Q: What does r²SCAN give for the (100) facet of Na2SiO3 (Cmc21, orthorhombic)?
A: The ionization energy is 4.76 eV.

Task: estimate the r²SCAN result for the (100) facet of NbCu2Au15In2 (Pm, monoclinic) (a different cut).
Answer: E_surf 0.89 J m⁻²

Q: What does r2SCAN+rVV10 give for CdGaBr3 (Pnma)?
A: The ρ_calc is 4.88 g/cm^3, the formation energy ΔE_cp relative to the most competing phases is 56 meV atom⁻¹ and the E_coh per atom is 2.59 eV per atom.

Task: estimate the r2SCAN+rVV10 result for the (0001) surface of MoTeSe (P63mc).
Answer: E_surf 0.22 J m⁻²